Computed values

LAK gives In substituting for Cd (next to 1 S and 3 Se) in HgCd2S2Se (P3m1) (1 in 8) (remark: doubtful: it includes the strain energy of another functional's geometry) a substitution energy of 0.43 eV.

PBEsol predicts that Si at the Ga position (Si_{Ga}) in Ag3Ga (Pm-3m) (1 in 8) (remark: doubtful) has a substitution energy of 0.60 eV.

PBE predicts that As at the Ge position (As_{Ge}) in ordered TaWGe0.5Si3.5 (Cm) (1 in 4) (remark: doubtful: it includes the strain energy of another functional's geometry) has a substitution energy of -0.22 eV.

PBEsol gives P at the O position (P_{O}) (site 1 of 2) in ordered Sn0.5Si0.5O2 (C2221) (1 in 16) (remark: doubtful: it includes the strain energy of another functional's geometry) a substitution energy of 4.76 eV.

PBEsol predicts that Al at the Ge position (Al_{Ge}) in a sheet of GeGaSbTe4 (1 in 4) has a substitution energy of -0.73 eV.

SevenNet-l3i5 (machine-learned potential) predicts that F at the O position (F_{O}) (site 3 of 5) in In2PO5 (P-1) (1 in 20) has a substitution energy of 0.01 eV.

PET-OMat-S (machine-learned potential) gives Hf at the Ti position (Hf_{Ti}) in a sheet of CdTiCl6 (1 in 4) a substitution energy of -1.68 eV.

vdW-DF-cx gives As at the Se position (As_{Se}) (next to 3 Sb) in GeSb2Se4 (R3m) (1 in 16) (remark: doubtful: it includes the strain energy of another functional's geometry) a substitution energy of 0.44 eV.

optB88-vdW gives In at the Cr position (In_{Cr}) in Mo3CrN4 (P-3m1) (1 in 4) (remark: doubtful: it includes the strain energy of another functional's geometry) a substitution energy of 4.26 eV.

vdW-DF-cx predicts that Ta at the vanadium position (Ta_{V}) (site 2 of 2) in V3CrO8 (Cmmm) (1 in 6) (remark: doubtful: it includes the strain energy of another functional's geometry) has a substitution energy of -1.58 eV.

PBEsol gives As at the S position (As_{S}) (next to 2 Mo and 1 Re) in MoReS2Te2 (Imm2) (1 in 8) a substitution energy of 1.46 eV.

r2SCAN+rVV10 gives Te substituting for Br in SrHBr (P4/nmm) (1 in 16) a substitution energy of 3.31 eV.

MACE-MPA-0+D3(BJ) (machine-learned potential) gives As at the S position (As_{S}) (site 7 of 7) in ordered SnS1.75Se0.25 (Pm) (1 in 14) a substitution energy of 1.69 eV.

PBE gives Pb at the Li position (Pb_{Li}) (3-fold site) in ordered LiCd0.5Zn0.5F3 (R3) (1 in 8) (remark: doubtful: it includes the strain energy of another functional's geometry) a substitution energy of 4.43 eV.

PET-OMat-S+D3(BJ) (machine-learned potential) predicts that Br at the Se position (Br_{Se}) in TiSnS3Se (P3m1) (1 in 4) has a substitution energy of -0.73 eV.

r2SCAN predicts that Cd at the In position (Cd_{In}) (next to 3 P and 1 Sb) in ordered In0.5Al0.5P0.5Sb0.375As0.125 (R3m) (1 in 8) (remark: doubtful: it includes the strain energy of another functional's geometry) has a substitution energy of 0.91 eV.